Computed values

Substitutional N (NGe) in Ge (at the measured lattice, charge +1, atom: Ge with 1 N at 2.12 Å and 3 Ge at 2.51 Å, 2.1 Å from the defect) was studied in r2SCAN, where its ground-state Bader charge of Ge equals 0.36 e and its Δq_Bader(Ge) relative to the pristine bulk equals 0.36 e.
A defect pair of a missing Si atom and a H interstitial (v_Si–H_i) in zinc-blende Si0.5Ge0.5 (an ordered alloy, charge -3, atom: Ge with 3 Si at 2.42 to 2.43 Å, 2.0 Å from the defect) was studied in r2SCAN (remark: leaves out electrons in basins with no nucleus), where its ground-state Bader charge of Ge equals -0.10 e and its Δq_Bader(Ge) relative to the pristine bulk equals 0.25 e.
A defect pair of an As dopant on a Ge site and a missing Ge atom (AsGe–VGe) in rutile GeO2 [P42/mnm, No. 136] (in the q = -3 charge state) was studied in r2SCAN, where its Bader charge on a single Ge atom at 4.4 Å from the defect centre equals 2.57 e.